First-principles data

Formula, Case, Functional, Result
an isolated pair of neutral Sn and Cs atoms, lowest electronic state found, scalar-relativistic r²SCAN, highest occupied molecular orbital (HOMO) energy at r = 1.4 Å -3.13 eV; highest occupied molecular orbital (HOMO) energy at r = 1.5 Å -3.12 eV; highest occupied molecular orbital (HOMO) energy at r = 1.6 Å -3.10 eV; highest occupied molecular orbital (HOMO) energy at r = 1.8 Å -3.02 eV; highest occupied molecular orbital (HOMO) energy at r = 2 Å -2.92 eV; highest occupied molecular orbital (HOMO) energy at r = 2.2 Å -2.81 eV
neutral Co atom interacting with a neutral Ba atom in vacuum, lowest electronic state found, scalar-relativistic r²SCAN, highest occupied molecular orbital (HOMO) energy at r = 1.3 Å -2.64 eV; highest occupied molecular orbital (HOMO) energy at r = 1.4 Å -2.63 eV; highest occupied molecular orbital (HOMO) energy at r = 1.5 Å -2.66 eV; highest occupied molecular orbital (HOMO) energy at r = 1.6 Å -2.72 eV; highest occupied molecular orbital (HOMO) energy at r = 1.8 Å -2.91 eV; highest occupied molecular orbital (HOMO) energy at r = 2 Å -3.09 eV
neutral O atom interacting with a neutral Hg atom in vacuum, lowest electronic state found, scalar-relativistic r²SCAN, highest occupied molecular orbital (HOMO) energy at r = 0.5 Å -6.67 eV; highest occupied molecular orbital (HOMO) energy at r = 0.6 Å -6.21 eV; highest occupied molecular orbital (HOMO) energy at r = 0.7 Å -5.96 eV; highest occupied molecular orbital (HOMO) energy at r = 0.8 Å -5.68 eV; highest occupied molecular orbital (HOMO) energy at r = 0.9 Å -5.49 eV; highest occupied molecular orbital (HOMO) energy at r = 1 Å -5.50 eV
an isolated pair of neutral F and Br atoms, lowest electronic state found, scalar-relativistic r²SCAN, highest occupied molecular orbital (HOMO) energy at r = 0.15 Å -4.18 eV; highest occupied molecular orbital (HOMO) energy at r = 0.2 Å -4.07 eV; highest occupied molecular orbital (HOMO) energy at r = 0.25 Å -3.61 eV; highest occupied molecular orbital (HOMO) energy at r = 0.3 Å -4.06 eV; highest occupied molecular orbital (HOMO) energy at r = 0.35 Å -5.02 eV; highest occupied molecular orbital (HOMO) energy at r = 0.4 Å -5.38 eV
neutral In atom interacting with a neutral Te atom in vacuum, lowest electronic state found, scalar-relativistic r²SCAN, highest occupied molecular orbital (HOMO) energy at r = 1.4 Å -4.04 eV; highest occupied molecular orbital (HOMO) energy at r = 1.5 Å -4.37 eV; highest occupied molecular orbital (HOMO) energy at r = 1.6 Å -4.66 eV; highest occupied molecular orbital (HOMO) energy at r = 1.8 Å -5.16 eV; highest occupied molecular orbital (HOMO) energy at r = 2 Å -5.57 eV; highest occupied molecular orbital (HOMO) energy at r = 2.2 Å -5.88 eV
neutral Na atom interacting with a neutral Te atom in vacuum, lowest electronic state found, scalar-relativistic r²SCAN, highest occupied molecular orbital (HOMO) energy at r = 1.3 Å -4.91 eV; highest occupied molecular orbital (HOMO) energy at r = 1.4 Å -4.91 eV; highest occupied molecular orbital (HOMO) energy at r = 1.5 Å -4.95 eV; highest occupied molecular orbital (HOMO) energy at r = 1.6 Å -5.06 eV; highest occupied molecular orbital (HOMO) energy at r = 1.8 Å -4.98 eV; highest occupied molecular orbital (HOMO) energy at r = 2 Å -4.72 eV
neutral Rb atom interacting with a neutral Sb atom in vacuum, lowest electronic state found, scalar-relativistic r²SCAN, highest occupied molecular orbital (HOMO) energy at r = 0.3 Å -4.03 eV; highest occupied molecular orbital (HOMO) energy at r = 0.35 Å -3.58 eV; highest occupied molecular orbital (HOMO) energy at r = 0.4 Å -2.70 eV; highest occupied molecular orbital (HOMO) energy at r = 0.45 Å -4.05 eV; highest occupied molecular orbital (HOMO) energy at r = 0.5 Å -3.50 eV; highest occupied molecular orbital (HOMO) energy at r = 0.6 Å -4.32 eV
neutral H atom interacting with a neutral Hf atom in vacuum, lowest electronic state found, scalar-relativistic r²SCAN, highest occupied molecular orbital (HOMO) energy at r = 0.07 Å -4.55 eV; highest occupied molecular orbital (HOMO) energy at r = 0.1 Å -4.57 eV; highest occupied molecular orbital (HOMO) energy at r = 0.125 Å -4.54 eV; highest occupied molecular orbital (HOMO) energy at r = 0.15 Å -4.47 eV; highest occupied molecular orbital (HOMO) energy at r = 0.2 Å -4.36 eV; highest occupied molecular orbital (HOMO) energy at r = 0.25 Å -4.18 eV
neutral Al atom interacting with a neutral Os atom in vacuum, lowest electronic state found, scalar-relativistic r²SCAN, highest occupied molecular orbital (HOMO) energy at r = 0.6 Å -4.92 eV; highest occupied molecular orbital (HOMO) energy at r = 0.7 Å -4.63 eV; highest occupied molecular orbital (HOMO) energy at r = 0.8 Å -4.32 eV; highest occupied molecular orbital (HOMO) energy at r = 0.9 Å -4.19 eV; highest occupied molecular orbital (HOMO) energy at r = 1 Å -4.19 eV; highest occupied molecular orbital (HOMO) energy at r = 1.1 Å -4.27 eV
an isolated pair of neutral Pd and Tl atoms, lowest electronic state found, scalar-relativistic r²SCAN, highest occupied molecular orbital (HOMO) energy at r = 0.4 Å -5.27 eV; highest occupied molecular orbital (HOMO) energy at r = 0.45 Å -4.87 eV; highest occupied molecular orbital (HOMO) energy at r = 0.5 Å -5.69 eV; highest occupied molecular orbital (HOMO) energy at r = 0.6 Å -3.00 eV; highest occupied molecular orbital (HOMO) energy at r = 0.7 Å -2.49 eV; highest occupied molecular orbital (HOMO) energy at r = 0.8 Å -3.42 eV
neutral Na atom interacting with a neutral Sn atom in vacuum, lowest electronic state found, scalar-relativistic r²SCAN, highest occupied molecular orbital (HOMO) energy at r = 0.6 Å -4.92 eV; highest occupied molecular orbital (HOMO) energy at r = 0.7 Å -5.09 eV; highest occupied molecular orbital (HOMO) energy at r = 0.8 Å -5.56 eV; highest occupied molecular orbital (HOMO) energy at r = 0.9 Å -4.83 eV; highest occupied molecular orbital (HOMO) energy at r = 1 Å -4.24 eV; highest occupied molecular orbital (HOMO) energy at r = 1.1 Å -4.19 eV
an isolated pair of neutral Pt and Au atoms, lowest electronic state found, scalar-relativistic r²SCAN, highest occupied molecular orbital (HOMO) energy at r = 0.45 Å -2.99 eV; highest occupied molecular orbital (HOMO) energy at r = 0.5 Å -3.69 eV; highest occupied molecular orbital (HOMO) energy at r = 0.6 Å -5.60 eV; highest occupied molecular orbital (HOMO) energy at r = 0.7 Å -6.52 eV; highest occupied molecular orbital (HOMO) energy at r = 0.8 Å -6.46 eV; highest occupied molecular orbital (HOMO) energy at r = 0.9 Å -6.18 eV
isolated neutral Ca–Ca diatomic system, lowest electronic state found, scalar-relativistic r²SCAN, highest occupied molecular orbital (HOMO) energy at r = 3 Å -3.01 eV; highest occupied molecular orbital (HOMO) energy at r = 3.25 Å -2.75 eV; highest occupied molecular orbital (HOMO) energy at r = 3.5 Å -3.15 eV; highest occupied molecular orbital (HOMO) energy at r = 3.75 Å -3.22 eV
neutral Fe atom interacting with a neutral Hf atom in vacuum, lowest electronic state found, scalar-relativistic r²SCAN, highest occupied molecular orbital (HOMO) energy at r = 0.7 Å -2.79 eV; highest occupied molecular orbital (HOMO) energy at r = 0.8 Å -3.41 eV; highest occupied molecular orbital (HOMO) energy at r = 0.9 Å -3.54 eV; highest occupied molecular orbital (HOMO) energy at r = 1 Å -3.61 eV; highest occupied molecular orbital (HOMO) energy at r = 1.1 Å -3.65 eV; highest occupied molecular orbital (HOMO) energy at r = 1.2 Å -3.73 eV
an isolated pair of neutral Be and Cs atoms, lowest electronic state found, scalar-relativistic r²SCAN, highest occupied molecular orbital (HOMO) energy at r = 2.6 Å -2.08 eV; highest occupied molecular orbital (HOMO) energy at r = 2.8 Å -1.93 eV; highest occupied molecular orbital (HOMO) energy at r = 3 Å -1.80 eV; highest occupied molecular orbital (HOMO) energy at r = 3.25 Å -2.26 eV
an isolated pair of neutral He and Cl atoms, lowest electronic state found, scalar-relativistic r²SCAN, highest occupied molecular orbital (HOMO) energy at r = 0.05 Å -2.43 eV; highest occupied molecular orbital (HOMO) energy at r = 0.07 Å -2.42 eV; highest occupied molecular orbital (HOMO) energy at r = 0.1 Å -2.41 eV; highest occupied molecular orbital (HOMO) energy at r = 0.125 Å -2.42 eV; highest occupied molecular orbital (HOMO) energy at r = 0.15 Å -2.43 eV; highest occupied molecular orbital (HOMO) energy at r = 0.2 Å -2.34 eV